Computed values

Task: estimate the LAK on r²SCAN geometries result for an In atom (neighbours O at 2.07, 2.11 and 2.14 Å; nearest metal Ga at 3.01 Å; 2.21 Å from the defect) with the most spin in its sphere at an O vacancy holding one H (charge 0; as H on metal; the missing O was bonded to 2 In and 2 Ga; nearest metals Ga at 1.9 Å, Ga at 2.1 Å, In at 2.2 Å, In at 2.6 Å and Ga at 3.4 Å) in amorphous In-Ga oxide (In:Ga = 2:1) (remark: a learned potential made the glass; the structure isn't a minimum in HSE06; it may ionize in a larger cell; this form is never the stable one in HSE06).
Answer: s-channel spin population in the atom's projector augmented-wave sphere 0.157 electrons, atomic p spin population (PAW sphere) 0.082 electrons and d-orbital spin population in the atom's PAW sphere 0.005 electrons

Q: What does harmonic transition-state theory on rev-vdW-DF2 give for the reaction Al(CH3)2Cl* → Al(CH3)2* + Cl* on Al-terminated γ-TiAl(110) precovered with 3.7 CH3CH(CH3)O per nm² (1.37 nm² of surface per periodic cell) (remark: this method missed its lab check on clean surfaces' barriers; the layer rearranges into a higher form than its reference, and a lower one may exist; the search may have missed a lower arrangement of the layer; any barrier to entering the layer is left out; no saddle, as the path falls straight to the products; may be too fast, as any rise to the separated fragments isn't counted)?
A: The log10(reaction probability per collision from the gas) at 300 °C, site blocking by the layer ignored is -5.5.

Q: What does r²SCAN give for an O atom (bonded to 1 In and 2 Ga; 3.39 Å from the defect) at interstitial H (charge -1; as a hydroxyl; nearest metals Ga at 2.4 Å, Ga at 2.6 Å, Zn at 2.7 Å, Ga at 2.8 Å and In at 3.0 Å) in amorphous multicomponent oxide with In, Ga and Zn cations in a mole ratio of 1:4:1 (remark: such values missed their lab check; a learned potential made the glass; it may ionize in a larger cell; metals trap two of the electrons, and in HSE06 such forms are almost never as stable as charge +1)?
A: The NQCC C_Q for ¹⁷O is 5.62 MHz and the asymmetry parameter η of the electric field gradient tensor is 0.39.

Q: What does rev-vdW-DF2 give for CH3CH(CH2)CH3 on η2-CuAl(001), Al/Cu termination, axes chosen so that b < c < a (remark: this method missed its lab check)?
A: The reaction energy of formation from gaseous CH4 and gaseous H2 is 1.69 eV.